Calculations on Ti₂AlC MAX phase (space group P6₃/mmc, #194) (biaxial ε∥ = +3%, (0001) plane) with GGA-PBEsol yield a strain component in the direction normal to (0001) of -1.308 %.
With GGA-PBE, we obtain for HgAl2Te4 (space group I-4) a volume of 34 A^3/atom.
With GGA-PBE, we obtain for cubic Hf₄CN₃ (space group Pm-3m, #221) (same cell size and shape as Ti₄CN₃) a density of states N(E) averaged over approximately EF ± 0.2 eV of 0.220 states/eV per atom.
With GGA-PBEsol, we obtain for ZrTiN2 (space group R-3m) a density of states N(E) averaged over approximately EF ± 0.2 eV of 0.388 states/eV per atom and an average electron speed at the Fermi level of 6.861 10⁵ m/s.